Calculated properties

## InGaZnO₄ (amorphous), O atom (neighbours Ga at 1.89 Å (which has 4 O), In at 2.05 Å (5 O), In at 2.22 Å (5 O); 1.94 Å from the defect) at an O vacancy holding one H (charge -1; as H on metal; the missing O was bonded to 2 In and 1 Ga; nearest metals Ga at 2.1 Å, Ga at 2.3 Å, In at 2.6 Å, In at 2.8 Å and In at 3.5 Å)
DFT (r2SCAN) results
remark: not checked against measurements; a learned potential made the glass; it may ionize in a larger cell; metals trap two of the electrons, and in HSE06 such forms are almost never as stable as charge +1; without the cell's charged background, about 0.2 eV higher per unit of positive charge; with the core hole its sign may differ
O 1s binding energy shift without final-state effects, relative to the O average in the defect-free film: 0.05 eV
initial-state ΔBE(O 1s) vs. the same atom without the defect: 0.70 eV